First-principles data

DFT-HSE06 run on AgBGeS4 (I-4) finished: calculated direct band gap = 3.316 eV, optical transition energy (median) = 6.927 eV